First-principles data

formula & symmetry & system & functional & remark & result \\
\hline
zircon-type ZrSiO$_{4}$ & - & interstitial Ge diffusion, path: the lowest for long-range travel along one line, charge 0 & r²SCAN & not checked against measurements & E$_{mig}$ 0.32 eV \\
amorphous SiO$_{2}$ with surface densities of 2.1 OSi(CH3)3 and 2.1 OH per nm² & - & C atom (in C5H8O2; bonded to H and 2 C) of reacted acetylacetone (enol) (turned into C6H11O2 (with CH3 from the slab, on Si)), θ = 0.69 nm⁻² & r²SCAN+rVV10 & one small patch, and a learned potential made the glass; the surface is metastable, as it has a lower form; other products may be lower & C–H bond length 1.08 angstrom; C-C bond length (min) 1.34 angstrom; largest bonded C–C distance 1.51 angstrom; vertical offset Δz from the highest non-H atom of the pre-adsorption surface 1.6 angstrom \\
InAl$_{7}$N$_{8}$ & Cm, No. 8 & Nb atom occupying an Al lattice site, ordered alloy, Wyckoff position 4b, coordinated by 4 N at an average distance of 1.90 Å & DD-RSH-CAM & - & nearest-neighbor Nb-N distance (charge state -1) 2.11 angstrom; Nb displacement from the ideal lattice site, charge state -1 0.20 angstrom \\
amorphous In-Zn oxide (In:Zn = 5:1) & - & O atom (bonded to 4 In; 3.31 Å from the defect) at interstitial H (charge -1; as H on metal; nearest metals Zn at 1.8 Å, In at 2.0 Å, In at 3.3 Å, In at 3.3 Å and In at 3.4 Å) & HSE06 on r²SCAN geometries & such values missed their lab check; a learned potential made the glass; usually not the lowest form at this charge & C_Q (e²qQ/h) of ¹⁷O -2.10 MHz \\
a-In–Ga–Zn–O with cation ratio In:Ga:Zn = 2:3:1 & - & In atom (neighbours O at 2.07, 2.19, 2.24, 2.29, 2.48 and 2.63 Å; H at 1.91 Å; nearest metal Ga at 3.20 Å; 1.91 Å from the defect) at an O vacancy holding one H (charge +1; as H on metal; the missing O was bonded to 3 In and 1 Ga; nearest metals In at 2.3 Å, In at 2.4 Å, Ga at 2.4 Å, In at 2.5 Å and Ga at 2.8 Å) & LAK on r²SCAN geometries & such values missed their lab check, which had only other elements; a learned potential made the glass; the sign means little, as η is near 1 & C_Q (e²qQ/h) of ¹¹⁵In -208 MHz; η (EFG) 0.93 \\
(B, La)-codoped w-AlN with B on 4.17% and La on 4.17% of cation sites & - & unstressed, one Al$_{44}$B$_{2}$La$_{2}$N$_{48}$ SQS, uniform polarity inversion across the flat-layer hexagonal state & LDA & the same calculation in r2SCAN+rVV10 missed its lab check; real films switch at far lower fields & ideal coercive field from the steepest point of the switching energy profile, forward 31.8 MV/cm; intrinsic coercive field for backward switching, from the steepest slope of the energy path 33.7 MV/cm \\
Ge & Fd$\bar{3}$m, No. 227 & ordered alloy formed by replacing 1 out of every 16 Ge atoms with Sn, F$\bar{4}$3m Ge$_{15}$Sn cell, zero net charge, (111)[11$\bar{2}$] shear deformation with all other strains free to relax & r²SCAN & - & strain along the plane normal under 21% shear 0.4 %; strain along the plane normal under 24.5% shear 0.4 %; strain along the plane normal under 28% shear 0.2 %; strain along the plane normal under 31.5% shear 0.2 %; strain along the plane normal under 35% shear -0.2 %; strain along the plane normal under 38.5% shear -0.4 % \\
bixbyite Y$_{2}$O$_{3}$ & - & Ge-Ge pair (Ge$_\text{Y}$–Ge$_\text{Y}$), charge +1, spin 1/2, on the Y site with 6 O at a mean 2.28 Å and the Y site with 6 O at a mean 2.28 Å, about C1 symmetry, nucleus: Ge with 3 O at 1.82 to 1.89 Å, part of the defect and with the most spin & r²SCAN on HSE06 geometries & this charge is never the stable one; the sign means little, as η is near 1 & ⁷³Ge quadrupolar coupling constant 18.3 MHz \\
surface reaction Co(CH$_{2}$CHCH$_{2}$)(CO)$_{3}$(a) → Co(CH$_{2}$CHCH$_{2}$)(CO)$_{2}$(a) + CO(a) on Si-terminated CoSi$_{2}$(111) with Co preadsorbed at 6.1 atoms nm⁻² & - & supercell area of 1.49 nm² & RPBE//rev-vdW-DF2 & the barrier may be far too high, as the path may not begin at the reactant's lowest pose; it binds differently on the clean surface & transition-state energy relative to that on the clean surface, both referenced to the gas phase -1.56 eV \\
gas-phase ZrCl$_{4}$(PH$_{3}$) fragmentation yielding ZrCl$_{4}$ and PH$_{3}$ & - & - & CCSD(T)//ωB97X-D3(BJ) & not checked against measurements & bond dissociation energy at 0 K 0.40 eV \\
Mg interstitial in a-Y$_{2}$O$_{3}$ & - & mean of per-cell minimum-energy sites & PBEsol on r²SCAN geometries & not checked against measurements; a learned potential made the glass; charge or spin leaves the guest in some cells; a charge between them is left out, as it didn't stay on the guest & (0/2+) transition level above the valence band 3.27 eV \\
amorphous In-Ga-Zn oxide (In:Ga:Zn = 1:3:6) & - & In atom (neighbours O at 2.10, 2.10, 2.11, 2.28 and 2.32 Å; nearest metal Zn at 3.11 Å; 4.26 Å from the defect) at an O vacancy holding one H (charge 0; as H on metal; the missing O was bonded to 1 In, 2 Ga and 1 Zn; nearest metals Zn at 1.7 Å, Ga at 1.9 Å, Ga at 2.3 Å, In at 2.7 Å and Ga at 3.2 Å) & LAK on r²SCAN geometries & not checked against measurements; a learned potential made the glass; it may ionize in a larger cell; the isotropic part lacks core polarization; this form is never the stable one in HSE06 & isotropic ¹¹⁵In HFCC 273 MHz; smallest-magnitude eigenvalue of the In-115 hyperfine matrix 270 MHz; middle eigenvalue of the In-115 hyperfine matrix (ordered by magnitude) 270 MHz; ¹¹⁵In HFCC (largest-magnitude principal component) 281 MHz \\
zinc-blende SiC & - & Ni atom occupying a Si lattice site, 3C polytype, charge +1, spin 1/2, about C3v symmetry, nucleus: Ni with 4 C at 1.92 to 1.93 Å, part of the defect and with the most spin & PBEsol on HSE06 geometries & transition-metal guests' couplings missed their lab check; much of the isotropic part may be the PAW potential's error; the orbital term is left out, and may be large & isotropic component of the nickel-61 hyperfine tensor 15.7 MHz \\
single Fe adatom at a close-packed step on vicinal Ag(100) & - & - & r²SCAN+rVV10 & the adatom is metastable, as it's lower once it enters or rearranges the surface & energy at the lower step edge relative to the terrace -0.388 eV \\
boundary diffusion of S in fcc Au along the Σ11 (113)[1$\bar{1}$0] symmetric tilt boundary & - & - & RPBE & the same calculation in r2SCAN missed its lab check & segregation energy, E$_{seg}$, with respect to the most stable bulk site in Au (negative for attraction) -0.31 eV \\
InN(0001)-2×2, N adatom structure, H-covered & - & reaction SiH4(g) + H* → SiH3* + H2(g) (exchange with a surface group; the molecule's Si atom gives one of its own H atoms to the leaving group, and takes the surface's) at a surface N adatom, 1.30 nm² supercell & RPBE//r²SCAN+rVV10 & not checked against measurements; a higher saddle may lie on the way & activation energy from an intermediate 3.26 eV; E$_{TS}$ − E(separated reactants) 2.43 eV; E$_{b}$,rev referenced to the adsorbed products 2.30 eV \\